Formula, Space group, System, Theory, Result
trigonal NbWTe4, "P-3m1, #164", -, rVV10, density of electronic states g(E) within roughly 0.4 eV on either side of the Fermi level 0.501 states/eV per atom
tetragonal WPd2Ag, "P4/mmm, #123", -, PBEsol, density of electronic states g(E) within roughly 0.4 eV on either side of the Fermi level 0.529 states/eV per atom; modulus of rigidity (Hill average) 82.18 GPa; E_Hill 216.8 GPa; elastic constant C11 364.4 GPa; elastic constant C12 94.10 GPa; elastic constant C13 155.7 GPa
monoclinic Pt3Cu2Al10, "C2/m, #12", "neutral aluminum self-interstitial, 45-atom cell", HISS, density of electronic states g(E) within roughly 0.4 eV on either side of the Fermi level 0.277 states/eV per atom
tetragonal ZrCuGe, "P4/nmm, #129", "nickel-for-copper substitution, 1 in 8", PBEsol, density of electronic states g(E) within roughly 0.4 eV on either side of the Fermi level 0.412 states/eV per atom
SrLaNiO4, Cmcm, -, PBEsol, density of electronic states g(E) within roughly 0.4 eV on either side of the Fermi level 0.202 states/eV per atom
tetragonal Y4AgZn, "P4/mmm, #123", "neutral yttrium vacancy (next to 4 Zn), 24-atom cell", r2SCAN, density of electronic states g(E) within roughly 0.4 eV on either side of the Fermi level 1.066 states/eV per atom
hexagonal Ba3ZrRu2O9, "P63/mmc, #194", "neutral barium vacancy (site 2 of 2), 30-atom cell", r²SCAN-L, density of electronic states g(E) within roughly 0.4 eV on either side of the Fermi level 0.530 states/eV per atom
Zr3PtNi2Zn3, P31m, "neutral Zn-on-Ni antisite, 27-atom cell", SOGGA, density of electronic states g(E) within roughly 0.4 eV on either side of the Fermi level 0.716 states/eV per atom
hexagonal Ag6InSb, "P-6m2, #187", "copper-for-silver substitution (site 1 of 2), 1 in 18", r2SCAN, density of electronic states g(E) within roughly 0.4 eV on either side of the Fermi level 0.279 states/eV per atom
cubic MgLaNi4, "F-43m, #216", "cadmium-for-magnesium substitution, 1 in 4", SCAN, density of electronic states g(E) within roughly 0.4 eV on either side of the Fermi level 0.803 states/eV per atom
L12 Ni3Fe, "Pm-3m, #221", "tungsten-for-nickel substitution, 1 in 24", WC, density of electronic states g(E) within roughly 0.4 eV on either side of the Fermi level 0.936 states/eV per atom; spin polarization around the Fermi energy -52.99 %; net spin magnetic moment per cell 34.57 Bohr magnetons; max. atomic spin moment ms 2.817 Bohr magnetons
trigonal Ti2MnTe6, "P-3m1, #164", "neutral manganese antisite on the titanium site, 36-atom cell", r2SCAN, density of electronic states g(E) within roughly 0.4 eV on either side of the Fermi level 0.431 states/eV per atom; spin polarization around the Fermi energy 40.40 %; net spin magnetic moment per cell 16.17 Bohr magnetons; max. atomic spin moment ms 3.851 Bohr magnetons
orthorhombic Mo12PtSi3, "Pmmm, #47", "neutral molybdenum vacancy (site 3 of 5), 32-atom cell", r²SCAN+SOC, density of electronic states g(E) within roughly 0.4 eV on either side of the Fermi level 0.622 states/eV per atom
trigonal Sr2Au3Ga6, "P31m, #157", "neutral gallium vacancy (3-fold site), 33-atom cell", r²SCAN+SOC, density of electronic states g(E) within roughly 0.4 eV on either side of the Fermi level 0.376 states/eV per atom
orthorhombic GdLa3O, "Cmmm, #65", "lutetium-for-gadolinium substitution, 1 in 6", r2SCAN, density of electronic states g(E) within roughly 0.4 eV on either side of the Fermi level 0.876 states/eV per atom; spin polarization around the Fermi energy -0.10 %; net spin magnetic moment per cell 7.442 Bohr magnetons; max. atomic spin moment ms 8.058 Bohr magnetons
rutile vanadium dioxide, "P42/mnm, #136", "germanium-for-oxygen substitution, 1 in 16", LDA, density of electronic states g(E) within roughly 0.4 eV on either side of the Fermi level 0.500 states/eV per atom; spin polarization around the Fermi energy 61.81 %; net spin magnetic moment per cell 11.98 Bohr magnetons; max. atomic spin moment ms 1.579 Bohr magnetons
tetragonal ordered In0.625Ga0.375Te, "I4/mmm, #139", "neutral gallium antisite on the tellurium site (next to 1 Ga and 5 In), 32-atom cell", r²SCAN+D3(BJ), density of electronic states g(E) within roughly 0.4 eV on either side of the Fermi level 0.361 states/eV per atom
tetragonal ZrAg2In, "P4mm, #99", "neutral silver antisite on the indium site, 32-atom cell", HSE06, density of electronic states g(E) within roughly 0.4 eV on either side of the Fermi level 0.509 states/eV per atom
tetragonal Ba2GaAl4Si3, "P-4m2, #115", "neutral barium antisite on the gallium site, 40-atom cell", LDA, density of electronic states g(E) within roughly 0.4 eV on either side of the Fermi level 0.447 states/eV per atom
Be17Ta2, R-3m, -, PBEsol, density of electronic states g(E) within roughly 0.4 eV on either side of the Fermi level 0.174 states/eV per atom
1T-NbS2, P-3m1, "O substituting for S, 1 in 18", rVV10, density of electronic states g(E) within roughly 0.4 eV on either side of the Fermi level 0.509 states/eV per atom
tetragonal ordered BaIn3.5Al0.5, "P-4m2, #115", "neutral indium vacancy (site 3 of 5), 30-atom cell", PBEsol, density of electronic states g(E) within roughly 0.4 eV on either side of the Fermi level 0.371 states/eV per atom
monoclinic Fe2Se2S, "C2, #5", -, PBEsol+SOC, density of electronic states g(E) within roughly 0.4 eV on either side of the Fermi level 0.816 states/eV per atom; mixing enthalpy with respect to R-3c Fe2Se3 and R-3c Fe2S3 14.02 meV per atom
Sn5Ge7, P2, -, vdW-DF-C09, density of electronic states g(E) within roughly 0.4 eV on either side of the Fermi level 0.079 states/eV per atom
tetragonal TiRh5Zn2, "I4/mmm, #139", "neutral titanium antisite on the zinc site, 32-atom cell", r²SCAN+SOC, density of electronic states g(E) within roughly 0.4 eV on either side of the Fermi level 0.605 states/eV per atom
orthorhombic ScIrGa, "Pnma, #62", "germanium-for-gallium substitution, 1 in 8", vdW-DF3-opt1, density of electronic states g(E) within roughly 0.4 eV on either side of the Fermi level 0.528 states/eV per atom
rhombohedral CaCu3S3, "R-3, #148", "neutral sulfur self-interstitial, 28-atom cell", PBEsol, density of electronic states g(E) within roughly 0.4 eV on either side of the Fermi level 0.527 states/eV per atom
tetragonal Mg2WRh3, "P4/mmm, #123", "neutral tungsten antisite on the magnesium site, 24-atom cell", HISS, density of electronic states g(E) within roughly 0.4 eV on either side of the Fermi level 0.381 states/eV per atom
tetragonal ordered AmAs0.5P0.5, "P4/mmm, #123", -, rVV10, density of electronic states g(E) within roughly 0.4 eV on either side of the Fermi level 2.371 states/eV per atom; spin polarization around the Fermi energy 94.45 %; max. atomic spin moment ms 5.925 Bohr magnetons; mixing enthalpy with respect to Fm-3m AmP and Fm-3m AmAs 13.42 meV per atom
monoclinic ordered TaSe1.25S0.75, "Cm, #8", -, r2SCAN, density of electronic states g(E) within roughly 0.4 eV on either side of the Fermi level 0.447 states/eV per atom
Pt5Se6Te4, P-3m1, "Ga substituting for Pt (next to 3 Se and 3 Te), 1 in 20", r²SCAN+D3(BJ), density of electronic states g(E) within roughly 0.4 eV on either side of the Fermi level 0.285 states/eV per atom
hexagonal TiPdGe, "P-62m, #189", "antimony-for-palladium substitution, 16.7% Sb", r2SCAN, density of electronic states g(E) within roughly 0.4 eV on either side of the Fermi level 0.678 states/eV per atom